compound & symmetry & case & method & surface energy σ [J/m2] \\
\hline
triclinic PrBi$_7$Ti$_6$O$_{24}$ (114) & P1, triclinic & - & r2SCAN meta-GGA & 0.99 \\
KInTe2 & I4/mcm & (211) surface & r2SCAN+rVV10 & 0.37 \\
Cd2Zn2TeSe3 & C2 & (210) surface & r2SCAN meta-GGA & 0.35 \\
monoclinic RbYBr$_4$ (100) & C2/c, monoclinic & - & r2SCAN+rVV10 & 0.10 \\
cubic Fe$_7$Rh (411) & Im$\bar{3}$m, cubic & - & r2SCAN meta-GGA & 2.56 \\
rhombohedral Nb$_4$Ru (12$\bar{3}$5) & R$\bar{3}$m, rhombohedral & - & r2SCAN meta-GGA & 2.71 \\
tetragonal HgCd$_2$ (110) & I4/mmm, tetragonal & - & r2SCAN+rVV10 & 0.52 \\
tetragonal ZrVN (001) & P4/nmm, tetragonal & - & r2SCAN meta-GGA & 1.47 \\
Bi4Te5Se & Cm & (20-1) surface & r2SCAN+rVV10 & 0.41 \\
Mn5Fe & Cmmm & (100) surface & r2SCAN meta-GGA & 1.77 \\
monoclinic Ag$_2$CdGeTe$_2$Se$_2$ (10$\bar{1}$) & C2, monoclinic & - & r2SCAN meta-GGA & 0.29 \\
triclinic LuMoO$_4$ (010) & P$\bar{1}$, triclinic & - & r2SCAN meta-GGA & 0.99 \\